Calculated properties

OH-terminated amorphous Al2O3 (7.2 OH nm⁻²), reaction [C6H6N]* + Mo(PhEt)2 → [C6H6N]Mo(PhEt)* + PhEt (Mo(PhEt)2 = bis(ethylbenzene)molybdenum) at a full inhibitor layer of aniline (bound by aniline + OH* → C6H6N* + H2O; 4.5 per nm²), less one molecule per cell,, 1.11 nm² cell by rev-vdW-DF2//r²SCAN+rVV10 (remark: not checked against measurements; from a constrained structure, not a true saddle; one patch of a glass that a learned potential made; the constraint may raise the top; the slab has a lower form) => TS energy relative to separated reactants 3.13 eV, ΔE‡ (from the adsorbed state) 3.91 eV
one Ru atom on free-standing monolayer h-BN with a six-atom hole (one ring) whose 6 rim atoms each carry one H, where it lands, in a periodic sheet of 72 atoms by HSE06+rVV10 on r²SCAN+rVV10 geometries => E_HOMO − E_vac (atom side) -5.22 eV, LUMO level, with the atom-side vacuum level as zero -1.93 eV
missing oxygen atom in amorphous In-Ga-Zn oxide with In, Ga and Zn in the atomic ratio 2:1:2, mean over samples by HSE06 hybrid DFT (remark: a learned potential made the glass; not checked against measurements) => percolation barrier for migration, referenced to the deepest site, charge +2 1.42 eV
amorphous indium gallium zinc oxide with an atomic ratio of In:Ga:Zn = 1:3:2, Zn atom (bonded to 4 O; 3.55 Å from the defect) at an O vacancy holding two H (charge +2; as one H on metal and a hydroxyl; the missing O was bonded to 2 Ga and 1 Zn; nearest metals Ga at 1.9 Å, Ga at 2.0 Å, Zn at 2.9 Å, Ga at 3.3 Å and Ga at 3.3 Å) by LAK on r²SCAN geometries (remark: such values missed their lab check; a learned potential made the glass) => C_Q(⁶⁷Zn) -34.3 MHz
ruthenium (Ru) [#194], solute element Mo at the (0001)-oriented free surface, unreconstructed, with the B step (close-packed, with a triangular microfacet), on the vicinal (01-19) surface with terraces 10.5 Å wide on average, between A and B steps in turn, one Mo per 8.1 Å of step, with Mo as an adatom on the terrace, in an hcp hollow by r²SCAN+rVV10 on rescaled PBEsol geometries => Mo magnetic moment 0.0 μ_B
Rh_4 cluster adsorbed on the α-cristobalite SiO2(101) surface at a coverage of 4.9 single silanols/nm², unreacted with the surface by r²SCAN+rVV10 (remark: this method missed its lab check; may include a change of the surface itself; rests on an intact structure that is metastable against reacting with the surface) => energy of the heaped or upright form less the flat-lying form -0.48 eV
unsupported (010) nanosheet comprising 6 cationic layers of orthorhombic Pca21-ZrO2, polar axis c, with 1 H2O taken up on each face per 27 Å² cell by r²SCAN+rVV10 (remark: not checked against measurements; sensitive to the arrangement of H; the k-mesh can miss a band edge) => IP (average of both sides) 6.84 eV, electron affinity E_vac − EC (avg. of both sides) 2.46 eV, calculated band gap Eg (counting any surface states) 4.4 eV
gaseous Zn(NHtBu)2, name: bis(tert-butylamido)zinc by binary-encounter-Bethe (BEB) theory on Hartree-Fock orbitals with an ωB97M-V threshold (remark: not checked against measurements) => maximum total ionisation cross section by electron impact 28.2 Å², energy of the electron-impact ionisation cross-section maximum 78 eV
Hf0.5Zr0.5O2 (polar orthorhombic Pca2₁) doped with Eu on 6.25% of the cation sublattice and charge-balanced by vacancies on 1.56% of O sites, stress-free, one quasi-random Hf15Zr15Eu2O63 cell by r²SCAN+rVV10 (remark: not checked against measurements) => lattice parameter a 5.271 Å, lattice constant b 5.059 Å, cell length c 5.096 Å
Cl adlayer on MnP-structured RhSi(011), Si-terminated, indexed in the b < a < c axis setting, 1.58 nm² cell by RPBE//rev-vdW-DF2 (remark: not checked against measurements) => adlayer formation energy per adsorbate at 8.8/nm², with gas-phase Cl2 as the reference state -1.39 eV, adlayer formation energy per adsorbate at 10.1/nm², with gas-phase Cl2 as the reference state -1.29 eV
MoOI3 adsorbate on the Si termination of hexagonal MoSi2(10-11) by rev-vdW-DF2 (remark: the surface itself rearranges) => ΔE_ZPE upon adsorption 0.02 eV, net adsorbate charge (Bader partitioning of the electron density) -1.57 e, ΔΦ upon adsorption (1 adsorbate per 1.07 nm²) -0.19 eV, highest harmonic vibrational frequency of the adsorbate 601 cm⁻¹
cubic BAs [F-43m], F on As's site by DD-RSH-CAM => zero-phonon line energy E_ZPL for capture of an electron by the defect with charge +1 1.25 eV, dFC (electron capture, initial charge state +1) 0.14 eV, average phonon energy ⟨ħω⟩ for electron trapping at a defect of charge +1 73 meV, Huang–Rhys factor (lower bound) for electron capture in the +1 charge state 1.9, configuration-coordinate crossing-point barrier for electron capture by the +1 charge state 2.25 eV, PL peak position for radiative electron capture by the +1 charge state 1.11 eV
HCl adsorbed on Si(100)-(2×1) with one NH2 and one H per dimer, all NH2 on the same side of the row, coverage 0.85 per nm², reacted: split into Cl (unbound) and H (on N), 1 Cl-H bond opened by rev-vdW-DF2//r²SCAN+rVV10 (remark: not checked against measurements; other products may be lower) => reaction energy for chemisorption from the gas, with reaction at the surface (negative = exothermic) -0.90 eV
B adatom layer on the (111) face of iridium, 1.03 nm² cell by rev-vdW-DF2 (remark: the surface itself rearranges) => average formation energy per adsorbate with respect to BH3 and H2 gases, 13.6 adsorbates/nm² -1.23 eV, average formation energy per adsorbate with respect to BH3 and H2 gases, 15.5 adsorbates/nm² -1.23 eV, average formation energy per adsorbate with respect to BH3 and H2 gases, 17.4 adsorbates/nm² -1.22 eV, average formation energy per adsorbate with respect to BH3 and H2 gases, 21.3 adsorbates/nm² -1.19 eV
amorphous InGaZnO4 with a surface OH concentration of 6.9 per nm², reaction O-H* + O-SiH2(NHtBu)* → (O)2SiH2* + tBuNH2 (later ligand exchange; following O-H* + SiH2(NHtBu)2 → O-SiH2(NHtBu)* + tBuNH2; the grafted Si is bonded to one O of the surface), 1.16 nm² cell by HSE06-D3(BJ)//r²SCAN+rVV10 (remark: not checked against measurements; one patch of a glass that a learned potential made) => energy change of reaction to the separated products at the most favorable site identified 0.33 eV
GaN (wurtzite), La content 8.33% of cation sites, (0001) film at +2% biaxial strain, one quasi-random Ga44La4N48 cell, lowest unconstrained path found for polarization reversal in 48 formula units by DFT (PBEsol) (remark: not checked against measurements) => polarization reversal barrier 76.8 meV per formula unit